{"compound": "Ta₄SrLi₃O₁₂", "space_group": "Im3̄, no. 204", "system": "Zn(Li) defect, 1 out of 6", "method": "DFT (PBEsol)", "substitution energy [eV]": 3.34}
{"compound": "Cr5B2P", "space_group": "Fmmm", "system": "Sb substituting for Cr (9-fold site), 1 in 20", "method": "DFT-LDA", "remark": "doubtful: it includes the strain energy of another functional's geometry", "substitution energy [eV]": 5.35}
{"compound": "fluorite-type Sn₂Pt", "space_group": "Fm3̄m, no. 225", "system": "Ir(Pt) defect, 1 out of 8", "method": "rev-vdW-DF2", "remark": "doubtful: it includes the strain energy of another functional's geometry", "substitution energy [eV]": 0.40}
{"compound": "HfNb2Mo", "space_group": "P4/mmm", "system": "Cr substituting for Nb, 1 in 16", "method": "r2SCAN meta-GGA", "substitution energy [eV]": 0.96}
{"compound": "Cu₃Pt", "space_group": "I4/mmm, no. 139", "system": "Au(Cu) defect (site 2 of 2), 1 out of 24", "method": "r2SCAN meta-GGA", "substitution energy [eV]": 0.42}
{"compound": "Cu₂MgSiS₃Se", "space_group": "Cm, no. 8", "system": "Br(S) defect (site 2 of 2), 1 out of 12", "method": "r2SCAN meta-GGA", "substitution energy [eV]": 1.74}
{"compound": "BiSnCu", "space_group": "F4̄3m, no. 216", "system": "Sb(Sn) defect, 1 out of 8", "method": "DFT (PBEsol)", "substitution energy [eV]": 0.23}
{"compound": "In5GaAs4Sb2", "space_group": "Pmm2", "system": "Sn substituting for In (site 1 of 5), 1 in 10", "method": "PET-OMat-S (machine-learned potential)", "substitution energy [eV]": 0.48}